Simulation summary

transition-state theory on ωB97M-V//r2SCAN+rVV10 gives the reaction Hf(NEtMe)4 → HfC12H32N4(H)* (in which the surface's O-H bond parts, with what it took from the surface in brackets; Hf(NEtMe)4 = tetrakis(ethylmethylamido)hafnium) at a full inhibitor layer of (dimethylamino)trimethylsilane (bound by SiMe3(NMe2) + H* → SiC3H9* + C2H7N; 2.5 per nm²) on OH-terminated amorphous HfO2 (6.7 OH nm⁻²) (1.19 nm² cell, gas at 10 Pa) (remark: not checked against measurements; an unconfirmed saddle; one patch of a glass that a learned potential made; with estimated vibrations) an Arrhenius activation energy at 250 °C, relative to the adsorbed state of 0.66 eV, a log10(k/s⁻¹) from the adsorbed state at 250 °C of 6.2 and a lg(rf / s⁻¹) per site, reverse reaction excluded, T = 250 °C of -0.4.
ωB97M-V//ωB97X-D3(BJ) predicts that the gas-phase oxidative addition NbCp(CO)3 + Si2H6 → Nb(SiH3)2Cp(CO)3 (remark: this method missed its lab check on transition metals' reaction enthalpies) has a heat of reaction ΔH at 298 K of -114.4 kJ/mol, a free enthalpy of reaction ΔrG at 100 °C and 1 bar of -43.0 kJ/mol, a free enthalpy of reaction ΔrG at 200 °C and 1 bar of -24.1 kJ/mol, a free enthalpy of reaction ΔrG at 300 °C and 1 bar of -5.4 kJ/mol and a free enthalpy of reaction ΔrG at 400 °C and 1 bar of 13.2 kJ/mol.
hybrid DFT (HSE06) predicts that the N-for-O substitution in amorphous In-Ga oxide with 1 In to every 1 Ga (at an O site originally bonded to In at 2.05 Å, In at 2.06 Å, In at 2.09 Å) (remark: a learned potential made the glass; not checked against measurements, and a related check on crystals missed; one site in one model) has an O-vacancy filling reaction energy vs. ½N2 (q_empty = 0, q_filled = -1, EF at CBM, favorable below zero) of 1.19 eV and an O-vacancy filling reaction energy vs. ½N2 (q_empty = +2, q_filled = -1, EF at CBM, favorable below zero) of -0.03 eV.
r2SCAN with spin–orbit coupling gives permingeatite (Cu3SbSe4) (r2SCAN structure) a Sharvin conductance per unit area through the (001) plane of 0.108 ×10¹⁵ S/m², a Sharvin conductance per unit area through the (100) plane of 0.141 ×10¹⁵ S/m², a Sharvin conductance per unit area through the (110) plane of 0.146 ×10¹⁵ S/m², a Sharvin conductance per unit area through the (101) plane of 0.137 ×10¹⁵ S/m² and a Sharvin conductance per unit area through the (111) plane of 0.142 ×10¹⁵ S/m².
DFT (PBEsol) predicts that the band of the wag of SiH2 bonded to Cl and Si (one mode per cell) at the reacting site after the step SiH2Cl2(g) → SiH2Cl* + Cl* (at two bonded surface atoms (bare Si and bare Si)) on otherwise H-covered Si(110) (1.3 nm² cell) (remark: the product may have lower forms) has a band position (harmonic approximation) of 756 1/cm.
ωB97X-D3(BJ) gives gaseous MoO2HCl (name: chlorohydridodioxomolybdenum) a center–ligand internuclear distance R(Mo–O) of 1.660 Å, a molybdenum–hydrogen distance of 1.702 Å, a molybdenum–chlorine distance of 2.244 Å, an angle Cl-Mo-H of 111 degrees, an angle Cl-Mo-O of 114 degrees and an angle H-Mo-O of 104 degrees.
r2SCAN with HSE06 band edges predicts that substitutional S on the Ge site in ordered Ge0.25Si0.75 (P-4m2) (an ordered alloy) (remark: may be too deep; only probably shallow; this method missed its lab check) has a trap level Et − Ev (0/+) of 0.84 eV and a trap depth Ec − Et (0/+) of 0.08 eV.
optB88-vdW//rev-vdW-DF2 gives Al(C2H5)3Cl on the mixed aluminum/scandium-terminated Al3Sc (111) surface (remark: the same calculation in rev-vdW-DF2 missed its lab check) a formation energy taking Al(s), CH4(g), HCl(g) and H2(g) as the reference states of 1.29 eV.
r2SCAN+rVV10 predicts that the etch step *MoOF2 + *F → MoOF3(g) (the Mo is an adatom, and takes F from the terrace) on Mo(110) with 8.0 F/nm² on the terrace (1.12 nm² cell) (remark: not checked against measurements; a structure isn't fully relaxed) has an activation barrier from the start of the path of 0.54 eV and a reverse barrier from the adsorbed products of 0.18 eV.
In experiments on PdBe (Pm-3m), a = 2.81 Å (CsCl type). DFT (PBEsol) gives B2 PdBe (Pm-3m) (remark: the lattice has imaginary phonons at 295 K in one or more functionals) a cell parameter a of 2.7977 Å.
optB88-vdW//r2SCAN+rVV10 gives dicarbonyl(cyclopentadienyl)(ethyl)ruthenium adsorbed on a full inhibitor layer of bis(dimethylamino)dimethylsilane (bound by SiMe2(NMe2)2 → SiC6H17N2* + ½ H2; 1.9 per nm²), less one molecule per cell, on bare Ru(0001) surface (1.57 nm² cell) (remark: not checked against measurements) a molecular ΔE_ads (negative for binding) of -2.08 eV.
LDA on r2SCAN+rVV10 geometries predicts that a vacancy of O at the 180° domain wall on (10-10) in wurtzite ZnO (the zigzag inversion boundary IDB*, charge +2, one defect per 201 Å² of wall, wall moving held flat) (remark: not checked against measurements; uncorrected for its images' field, which can attract the wall) has a domain-wall step barrier through the defect, easier direction of 2.227 eV, an energy barrier for the domain wall to step through the defect in the harder direction of 2.713 eV, an overall activation energy for the domain wall to cross the defect, easier direction of 3.388 eV and a ΔE_barrier for the DW to pass the defect, overall, harder direction of 3.394 eV.
r2SCAN-D4//ωB97M-V predicts that the gas-phase reaction CoCp(CO)2 + NH3 → Co(NH2)(CO)2 + CpH (remark: not checked against measurements; the saddle lies below the separated products; the products need a change of spin; the barrier from the reactants' complex may be much higher) has an enthalpy of activation, ΔH‡, at T = 298 K for a single step, with separated reactants as the zero of enthalpy of 171.6 kJ/mol.
hybrid DFT (HSE06) gives w-Al0.67Sc0.33N:Lu with Lu at 2.08% of cation sites (stress-free, one quasi-random Al31Sc16LuN48 cell, single domain) (remark: not checked against measurements) a stiffness tensor element c11 of 310 GPa, a stiffness tensor element c12 of 148 GPa, a stiffness tensor element c13 of 134 GPa, a stiffness tensor element c33 of 202 GPa and a stiffness tensor element c44 of 104 GPa.
scalar-relativistic CCSD(T) predicts that an isolated neutral Mn–Rh atom pair (lowest electronic state found, head-on collision, by centre-of-mass energy) (remark: not checked against measurements; less sure, as one determinant describes the pair poorly) has an internuclear separation at closest approach for E = 10 eV of 1.450 Å.
r2SCAN-D4//PBE0-D3(BJ) gives the gas-phase reaction Hdmap → CH3NCH2CH(CH3)OH + CH3 (Hdmap: 1-dimethylamino-2-propanol) (remark: not checked against measurements) a ΔH_rxn at 298 K of 285.9 kJ/mol.